Computed values

compound, system, functional, remark, thermochemical threshold at 0 K [eV]
gas-phase dissociative electron attachment e⁻ + InCl(OiPr) → In(OiPr) + Cl⁻, -, B2GP-PLYP-D3(BJ)//ωB97X-D3(BJ), not checked against measurements, -1.56
gas-phase ion-pair formation e⁻ + Ru(chd)(CO) → Ru(chd)⁻ + CO⁺ + e⁻, "chd: 1,3-cyclohexadiene", PBE0-D3(BJ)//ωB97X-D3(BJ), not checked against measurements, 16.04
the gas-phase dissociative ionization e⁻ + IrH(PF3)2 → IrH(PF3) + PF3⁺ + 2 e⁻, -, B2GP-PLYP-D3(BJ)//ωB97X-D3(BJ), not checked against measurements, 13.31
Br atom elimination from AsOBr upon gas-phase electron capture to leave the AsO⁻ anion, -, PBE0-D3(BJ)//ωB97X-D3(BJ), not checked against measurements, 1.52
gas-phase DI process e⁻ + IrCl(CO)₃ → 2e⁻ + IrCl(CO)₂⁺ + CO, -, r2SCAN-D4//ωB97X-D3(BJ), not checked against measurements, 10.99
dissociation of an isolated POF₃ molecule into POF₂ and F⁻ upon capture of a free electron, -, PBE0-D3(BJ)//ωB97X-D3(BJ), not checked against measurements, 2.62
LaBr₂⁻ + NH₂ channel of dissociative attachment to LaBr₂(NH₂) in the gas phase, -, r2SCAN-D4//ωB97X-D3(BJ), not checked against measurements, 2.74
dissociation of an isolated CuF₂ molecule into CuF and F⁻ upon capture of a free electron, -, r2SCAN-D4//ωB97X-D3(BJ), not checked against measurements, 0.74
gas-phase dissociative electron attachment e⁻ + CoCp(N2) → CoCp⁻ + N2, -, r2SCAN-D4//ωB97X-D3(BJ), not checked against measurements; a structure keeps a stray imaginary mode, 0.59
gas-phase dissociative electron attachment e⁻ + Si(vinyl)F2 → SiF2 + C2H3⁻, -, r2SCAN-D4//ωB97X-D3(BJ), not checked against measurements, 1.77
the gas-phase dissociative electron attachment e⁻ + SiF → Si + F⁻, -, r2SCAN-D4//ωB97X-D3(BJ), not checked against measurements, 2.75
the gas-phase dissociative electron attachment e⁻ + GaH2(NHMe) → GaH(NHMe)⁻ + H, -, ωB97M-V//ωB97X-D3(BJ), not checked against measurements, 2.20
electron-impact ion-pair formation from gas-phase SiF₃Br giving SiF₂Br⁺ and F⁻, -, CCSD(T)//ωB97X-D3(BJ), not checked against measurements, 11.90
dissociative ionization of gas-phase MoHCl by electron impact to give MoCl⁺ + H + 2e⁻, -, CCSD(T)//ωB97X-D3(BJ), not checked against measurements, 10.59
the gas-phase dissociative electron attachment e⁻ + SiHMeCl2 → SiHCl2⁻ + CH3, -, CCSD(T)//ωB97X-D3(BJ), not checked against measurements, 1.62
dissociation of an isolated MoH₂F₃ molecule into MoH₂F₂ and F⁻ upon capture of a free electron, -, CCSD(T)//ωB97X-D3(BJ), not checked against measurements; a ground state's spin is unsure, 1.04
dissociative ionization of gaseous TeI by electron impact to form Te⁺ + I + 2 e⁻, -, r2SCAN-D4//ωB97X-D3(BJ), not checked against measurements, 10.92
gas-phase dissociative ionization e⁻ + ZnEt2(OMe2) → ZnEt(OMe2)⁺ + C2H5 + 2 e⁻, -, ωB97M-V//ωB97X-D3(BJ), not checked against measurements, 8.03
dissociative ionization of gaseous W(NH₂)₃ by electron impact to give W(NH₂)₂ + NH₂⁺ + 2 e⁻, -, PBE0-D3(BJ)//ωB97X-D3(BJ), not checked against measurements; a ground state's spin is unsure, 15.18
the gas-phase ion-pair formation e⁻ + SiCl2(NMe2)2 → SiCl2(NMe2)⁺ + NMe2⁻ + e⁻, -, B2GP-PLYP-D3(BJ)//ωB97X-D3(BJ), not checked against measurements, 10.30
gas-phase dissociative ionization e⁻ + GaMe2(NiPr2) → GaMe2 + NiPr2⁺ (rearranged) + 2 e⁻, -, B2GP-PLYP-D3(BJ)//ωB97X-D3(BJ), not checked against measurements, 8.49
the gas-phase dissociative electron attachment e⁻ + NbF4(NHMe) → NbF4⁻ + NHMe, -, ωB97M-V//ωB97X-D3(BJ), not checked against measurements, 1.58
gas-phase dissociative ionization e⁻ + YCl3(NHMe2) → YCl2(NHMe2) + Cl⁺ + 2 e⁻, -, r2SCAN-D4//ωB97X-D3(BJ), not checked against measurements, 18.72
gas-phase dissociative ionization e⁻ + BF3(OMe2) → BF2(OMe2)⁺ + F + 2 e⁻, -, ωB97M-V//ωB97X-D3(BJ), not checked against measurements, 12.31